r²SCAN run on amorphous In-Ga-Zn oxide (In:Ga:Zn = 1:2:1), O atom (bonded to 2 In and 1 Ga; 3.22 Å from the defect) at an O vacancy holding one H (charge -1; as H on metal; the missing O was bonded to 1 In and 2 Ga; nearest metals In at 1.6 Å, Ga at 1.7 Å, Ga at 2.0 Å, Zn at 3.4 Å and In at 3.8 Å) (remark: such values missed their lab check; a learned potential made the glass; metals trap two of the electrons, and in HSE06 such forms are almost never as stable as charge +1; the sign means little, as η is near 1) finished: quadrupole coupling C_Q of ¹⁷O = 4.48 MHz, field-gradient asymmetry η = 0.96
rev-vdW-DF2//r2SCAN+rVV10 run on α-quartz SiO₂(0001) (9.7 geminal silanols per nm²) with adsorbed C₂H₂, coverage 0.70 per nm², intact (remark: the same calculation in r2SCAN+rVV10 missed its lab check) finished: adsorption energy (negative if bound) = -0.20 eV